Simulation summary

GaIn3Cu2 (No. 115), neutral O at an interstitial site (O_{i}), simulation box of 24 atoms by r2SCAN+D3(BJ)-ATM -> average DOS within approximately ±0.4 eV of the Fermi level 0.309 states/eV per atom
In3Au8 (No. 12) by DFT (PBEsol) -> average DOS within approximately ±0.4 eV of the Fermi level 0.269 states/eV per atom
In2LaS4 (No. 65) by HSE06 hybrid DFT -> average DOS within approximately ±0.4 eV of the Fermi level 0.132 states/eV per atom
NiCu2Sn4 (R-3m), Fe substituting for Cu, 1 in 8 by r2SCAN meta-GGA -> average DOS within approximately ±0.4 eV of the Fermi level 0.393 states/eV per atom, spin polarization near the Fermi level -3.35 %, cell spin magnetic moment 2.686 Bohr magnetons, maximum spin magnetic moment on a single atom 2.612 Bohr magnetons
ditantalum silicide (No. 62) by AM05 -> average DOS within approximately ±0.4 eV of the Fermi level 0.364 states/eV per atom
Al5Ga3N7As (No. 8) by AM05 -> average DOS within approximately ±0.4 eV of the Fermi level 0.032 states/eV per atom
Pd7SnP2Te2 (I4/mmm) by HSE06 hybrid DFT -> average DOS within approximately ±0.4 eV of the Fermi level 0.303 states/eV per atom
Al3NiSr3Ge2 (No. 189), Sn on the Al site (SnAl), 11.1% Sn doping by r2SCAN meta-GGA -> average DOS within approximately ±0.4 eV of the Fermi level 0.380 states/eV per atom
MoTa2N3 (No. 189), neutral Ta on the Mo site (TaMo), simulation box of 36 atoms by SCAN+rVV10 (remark: doubtful: the cells may differ in a second way, such as a distortion that only some of them made, so their differences needn't come from the stated change) -> average DOS within approximately ±0.4 eV of the Fermi level 0.282 states/eV per atom
Ni2Pd2PtFe5 (No. 99), Pb on the Pd site (PbPd) (site 1 of 2), 25% Pb doping by r2SCAN+rVV10 -> average DOS within approximately ±0.4 eV of the Fermi level 0.658 states/eV per atom, spin polarization near the Fermi level -55.47 %, cell spin magnetic moment 34.46 Bohr magnetons, maximum spin magnetic moment on a single atom 3.218 Bohr magnetons
Al3Pt2 (No. 164), Zr on the Pt site (ZrPt), substitution level 1/18 by OFR2 -> average DOS within approximately ±0.4 eV of the Fermi level 0.259 states/eV per atom
vanadium aluminum carbide MAX phase (No. 194), Pb on the vanadium site (Pb_{V}), 25% Pb doping by SOGGA (remark: doubtful: the cells may differ in a second way, such as a distortion that only some of them made, so their differences needn't come from the stated change) -> average DOS within approximately ±0.4 eV of the Fermi level 0.546 states/eV per atom
NbZr5HfN7 (No. 160), neutral Zr vacancy (VZr) (site 1 of 5), simulation box of 42 atoms by r2SCAN meta-GGA -> average DOS within approximately ±0.4 eV of the Fermi level 0.303 states/eV per atom
AgNi3Co4 (No. 10), neutral Ni vacancy (VNi) (next to 8 Co and 4 Ni), simulation box of 32 atoms by r2SCAN meta-GGA -> average DOS within approximately ±0.4 eV of the Fermi level 0.908 states/eV per atom, spin polarization near the Fermi level -69.73 %, cell spin magnetic moment 38.15 Bohr magnetons, maximum spin magnetic moment on a single atom 2.074 Bohr magnetons
Pt4Hf3Si4 (No. 12), As on the Si site (AsSi) (next to 3 Hf and 6 Pt), substitution level 1/12 by r2SCAN+D3(BJ)+SOC -> average DOS within approximately ±0.4 eV of the Fermi level 0.307 states/eV per atom
MoVS3Se (P1), Sb substituting for Mo (next to 4 S and 2 Se), 1 in 4 by HSE06+D3(BJ) -> average DOS within approximately ±0.4 eV of the Fermi level 0.290 states/eV per atom